First-principles data

| crystal | space group | system | functional | result |
|---|---|---|---|---|
| RhNiAuIn | F-43m | Ga substituting for Au, 1 in 8 | PBEsol | mean density of states in a window of roughly ±0.4 eV centred on E_F 0.547 states/eV per atom |
| 1T-NbTe2 | P-3m1 | Sn(Te) center, dopant: Sn, 12.5% | LDA | mean density of states in a window of roughly ±0.4 eV centred on E_F 0.657 states/eV per atom |
| Ta4Al3 | P6/mmm | - | PBEsol | mean density of states in a window of roughly ±0.4 eV centred on E_F 0.749 states/eV per atom |
| Ti4Nb3Pt2 | P-3m1 | neutral Ti vacancy (next to 4 Nb, 4 Pt and 6 Ti), 36-atom cell | HSE06 | mean density of states in a window of roughly ±0.4 eV centred on E_F 0.593 states/eV per atom |
| S4 Sn1 V1 | Imma | - | PBEsol | mean density of states in a window of roughly ±0.4 eV centred on E_F 0.497 states/eV per atom; spin polarisation in the vicinity of the Fermi level 27.16 %; Hill-averaged shear modulus G_H 24.78 GPa; Young's modulus (Voigt–Reuss–Hill average) 61.34 GPa; largest local magnetic moment (spin contribution) 0.644 μB; isotropic Poisson ratio (VRH) 0.238 |
| Ag1 Bi4 Pd3 Sr2 | P-4m2 | neutral V(Pd) center (5-fold site), 30 atoms per supercell | r2SCAN | mean density of states in a window of roughly ±0.4 eV centred on E_F 0.450 states/eV per atom |
| Fe9 Mn7 | Pm-3m | Re(Mn) center (site 3 of 3), 1 of 14 replaced | PBEsol | mean density of states in a window of roughly ±0.4 eV centred on E_F 1.221 states/eV per atom; spin polarisation in the vicinity of the Fermi level 52.05 %; net spin magnetization integrated over the cell 50.75 μB; largest local magnetic moment (spin contribution) 2.262 μB |
| Pt1 Si1 Zr4 | P4/mcc | Ta(Zr) center, dopant: Ta, 6.25% | HSEsol | mean density of states in a window of roughly ±0.4 eV centred on E_F 0.691 states/eV per atom |